Simulation summary

optB88-vdW//r2SCAN+rVV10 predicts that the reaction Mo(cht)(CO)3 → C10H7MoO3* + H* (by C-H scission; Mo(cht)(CO)3 = tricarbonyl(cycloheptatriene)molybdenum) on Cu2O(100) slab with 5.6 bridge-bonded OH per nm² (native Cu oxide model) (in-plane cell area 1.43 nm²) (remark: not checked against measurements) has a reaction energy (from the separated reactants to the adsorbed products) of 0.35 eV.
RPBE//r2SCAN+rVV10 gives the reaction H* + H* → H2(g) (recombinative desorption) at neighbouring atoms of two dimers in one row (Ge-H and Ge-H) on H-covered Ge(001)-2×1 (in-plane supercell area 2.56 nm²) (remark: not checked against measurements) a reaction energy (to the separated products) of 1.08 eV, a reaction energy (to the adsorbed products, before desorption) of 1.30 eV and a desorption energy of the gaseous product of -0.22 eV.
optB88-vdW//rev-vdW-DF2 gives the reaction Si2* → 2 Si* on Si-terminated tetragonal MoSi2(112) (remark: not checked against measurements; the surface itself rearranges) a reaction energy (each species adsorbed separately) of 0.17 eV.
optB88-vdW//rev-vdW-DF2 predicts that the elementary step SiI3OCH(CH3)2* + * → SiI2OCH(CH3)2* + I* on C54-TiSi2(111) with Si termination (remark: not checked against measurements) has a reaction energy (each species adsorbed separately) of -1.18 eV.
RPBE//rev-vdW-DF2 gives the step in which adsorbed MoCl5 and adsorbed SiH3 react to give adsorbed MoCl4 and adsorbed SiH3Cl on Si-terminated Mo3Si(110) (remark: this method puts whole depositions too far uphill) a reaction energy (each species adsorbed separately) of -0.54 eV.
optB88-vdW//rev-vdW-DF2 predicts that CH3NC(CH2)NCH3* dissociation to CH3NCNCH3* + CH2* on CoSi2(111)-Si (remark: not checked against measurements) has a reaction energy (each species adsorbed separately) of 0.13 eV.
rev-vdW-DF2 on r2SCAN+rVV10 geometries gives the reaction Si-O + H2O → Si-OH + H-O of one molecule with one Si-O bond in non-crystalline SiOₓ of composition x = 1.5 (Si44O66 cell) (minimum over the sampled bonds of this type) (remark: the same calculation in r2SCAN+rVV10 missed its lab check on reaction energies; the glass is a bond-switching model) a reaction energy (from the free gas and the empty glass, negative if favourable) of -0.33 eV.
rev-vdW-DF2//r2SCAN+rVV10 predicts that the reaction SiH2Cl* → SiH2* + Cl* (decomposition of an adsorbed fragment; the group's Cl moves to a surface Si atom that is three or more bonds from its site, and its Si atom bonds to a surface Si atom that is two bonds from its site) at the two atoms of one dimer (Si-SiH2Cl and Si-Cl) on otherwise clean Si(001)-2x1 strained in plane by +1.5% (in-plane supercell area 2.44 nm²) (remark: not checked against measurements; a bare dimer is flat rather than buckled in some state; on this stretched face a flat dimer may be lower; the path was followed in a higher electronic state) has a reaction energy of -0.36 eV.